Computed values

With PET-OMat-S (machine-learned potential), we obtain for Y8Ge5Sn (I-4) an elastic constant C44 of 30.76 GPa and a Poisson's ratio (Hill average) of 0.252.
With PET-OMat-S (machine-learned potential), we obtain for FeCo5Al4 (P4/mmm) an elastic constant C44 of 136.6 GPa, a Poisson's ratio (Hill average) of 0.258, a longitudinal speed of sound in a polycrystal of 6.821 km/s, a transverse speed of sound in a polycrystal of 3.893 km/s and an elastic Debye temperature of 568.8 K.
With PET-OMat-S (machine-learned potential), we obtain for tetragonal PtNi2Cu3Al6 (I4mm) an elastic constant C44 of 89.13 GPa and a Poisson's ratio (Hill average) of 0.363.
Calculations on trigonal HgZn3S3Te (P3m1) with DFT (PBEsol) yield an elastic constant C44 of 20.23 GPa, a Poisson's ratio (Hill average) of 0.334, a longitudinal speed of sound in a polycrystal of 4.085 km/s, a transverse speed of sound in a polycrystal of 2.038 km/s and an elastic Debye temperature of 240.1 K.
Calculations on BaMgCu2 (R-3m) with SevenNet-l3i5 (machine-learned potential) yield an elastic constant C44 of 9.76 GPa, a Poisson's ratio (Hill average) of 0.354, a longitudinal speed of sound in a polycrystal of 3.599 km/s, a transverse speed of sound in a polycrystal of 1.711 km/s and an elastic Debye temperature of 194.5 K.
Calculations on LaLuO3 (R-3) with DFT (PBEsol) yield an elastic constant C44 of 47.91 GPa, a Poisson's ratio (Hill average) of 0.335, a longitudinal speed of sound in a polycrystal of 4.973 km/s, a transverse speed of sound in a polycrystal of 2.480 km/s and an elastic Debye temperature of 334.4 K.
Calculations on tetragonal AgGa2AsTe2 (I-4m2) with DFT (PBEsol) (remark: doubtful: it relaxed to a cell whose proportions differ from the given one's by over 8%) yield an elastic constant C44 of 26.44 GPa, a Poisson's ratio (Hill average) of 0.330, a longitudinal speed of sound in a polycrystal of 3.794 km/s, a transverse speed of sound in a polycrystal of 1.911 km/s and an elastic Debye temperature of 211.4 K.
Calculations on Sc2CF2 MXene with DFT (PBEsol) yield an elastic constant C44 of 27.71 GPa, a Poisson's ratio (Hill average) of 0.174, a longitudinal speed of sound in a polycrystal of 5.477 km/s, a transverse speed of sound in a polycrystal of 3.440 km/s and an elastic Debye temperature of 481.9 K.